Computed values

r2SCAN+rVV10 run on full-Heusler Ba2AuSb finished: density = 7.15 g/cm³, cohesive energy = 3.87 eV/atom
DFT-PBE run on tetragonal tantalum osmium silicide Ta4OsSi (P4/mcc, No. 124), nonmagnetic calculation finished: density = 15.26 g/cm³, cohesive energy = 7.88 eV/atom, states at Fermi level = 0.79 per eV per atom
DFT-r2SCAN run on rhombohedral NaEu2SbO6 (R3, No. 146) finished: density = 6.55 g/cm³, energy above competing phases = 99 meV/atom, cohesive energy = 4.92 eV/atom
DFT-r2SCAN run on orthorhombic barium gallium hydride BaGaH5 (Pmn21, No. 31) finished: density = 3.59 g/cm³, energy above competing phases = -4 meV/atom, cohesive energy = 2.70 eV/atom